Formula	Space group	Functional	Remark	Formation energy [eV atom⁻¹]
RhCo3Ni2Al6	I4/mmm	DFT-PBEsol	-	-0.7
Zr6C2O	P42/mnm, tetragonal	DFT-PBEsol	-	-1.1
CdZnCs2As2	P-4m2, tetragonal	PBEsol+D3(BJ)	doubtful: it includes the strain energy of another functional's geometry	-0.4
Bi2Au3KRb2	R-3m, rhombohedral	PET-OMat-S (machine-learned potential)	-	-0.4
Nb2Hf3Se9Te	P3m1, trigonal	rVV10	-	-1.0
IrHgSe4	P2/m	RPA@r2SCAN	doubtful: it includes the strain energy of another functional's geometry	-0.2
Sn2ZrHfSe8	P-1, triclinic	r2SCAN+D3(BJ)	-	-0.9
cubic double perovskite TaScPb2O6	-	vdW-DF-cx	doubtful: it includes the strain energy of another functional's geometry	-2.6
AgS2TaO7	Cmcm	r2SCAN+D3(BJ)	-	-1.7
Pt3Ir2CuAl6	Cmmm	DFT-r2SCAN	-	-0.9
BeZrIrAl	F-43m	MACE-MPA-0 (machine-learned potential)	-	-0.6
Sb2SSe2	R3m, rhombohedral	r2SCAN-L	doubtful: it includes the strain energy of another functional's geometry	-0.2